amorphous SiO2 with 4.1 OH per nm², reaction [C4H10O3P]* + Ru(dmbd)(CO)3 → [C4H10O3P]Ru(dmbd)(CO)2* + CO (Ru(dmbd)(CO)3 = tricarbonyl(2,3-dimethylbutadiene)ruthenium) at a full inhibitor layer of butylphosphonic acid (bound by BuPO3H2 + OH* → PC4H10O3* + H2O; 3.4 per nm²), less one molecule per cell,, 1.45 nm² cell by rev-vdW-DF2//r2SCAN+rVV10 (remark: not checked against measurements; a higher saddle may lie on the way; an unconfirmed saddle; one patch of a glass that a learned potential made; the reference layer relaxed to a lower form; the slab has a lower form) => ΔE‡ relative to the separated reactants 1.02 eV, activation barrier relative to the adsorbed state 1.74 eV
bare Mo(110), reaction Mo(C6H6)2 → C12H11Mo* + H* (by C-H scission) at a full inhibitor layer of butanethiol (bound by BuSH → C4H9S* + ½ H2; 5.9 per nm²), less one molecule per cell,, 1.54 nm² cell by rev-vdW-DF2//r2SCAN+rVV10 (remark: not checked against measurements; a spectator ligand has slipped on or left its metal; a structure isn't fully relaxed) => ΔE‡ relative to the separated reactants 2.83 eV, TS energy on the inhibited surface relative to that on the uninhibited surface, each at its best site 5.76 eV, reaction energy from the separated reactants to the adsorbed products 1.77 eV
bare W(110) surface, reaction [CH3S]* + HfCp(NMe2)3 → NMe2* + [CH3S]Hf(C5H5)(NMe2)2 (HfCp(NMe2)3 = (cyclopentadienyl)tris(dimethylamido)hafnium) at a full inhibitor layer of methanethiol (bound by MeSH → CH3S* + ½ H2; 8.1 per nm²), 1.48 nm² surface unit cell by optB88-vdW//r2SCAN+rVV10 (remark: not checked against measurements; from a constrained structure, not a true saddle) => ΔE‡ relative to the separated reactants 4.75 eV, activation barrier relative to the adsorbed state 5.66 eV
bare Ru(0001) surface, reaction Ru(EtCp)(dmpd) → C14H19Ru* + H* (by C-H scission; Ru(EtCp)(dmpd) = (2,4-dimethylpentadienyl)(ethylcyclopentadienyl)ruthenium) at a full inhibitor layer of acetylacetone (enol) (bound by Hacac → C5H7O2* + ½ H2; 2.5 per nm²), less one molecule per cell,, 1.57 nm² surface unit cell by r2SCAN+rVV10 (remark: not checked against measurements) => ΔE‡ relative to the separated reactants -0.46 eV, activation barrier relative to the adsorbed state 0.63 eV, TS energy on the inhibited surface relative to that on the uninhibited surface, each at its best site 1.19 eV, reaction energy from the separated reactants to the adsorbed products -1.42 eV